| formula | symmetry | case | theory | remark | result |
|---|---|---|---|---|---|
| Lu5Rh3 | P63/mcm, #193 | neutral V_Lu center (8-fold site), 32-atom cell | r2SCAN | - | DOS near EF (about ±0.4 eV) 0.580 states/eV per atom |
| Ti5Co6Zn | Immm | - | r2SCAN | - | bulk modulus K 164 GPa |
| (110)-oriented BaAgInP2 surface | C2/m, #12 | 8.1 Å film | BLYP | - | calculated band gap Eg 0.96 eV |
| Ga3Bi | P63/mmc | (0001) surface, 6.9 Å film | PBEsol | doubtful | DOS near EF (about ±0.2 eV) 0.527 states/eV per atom |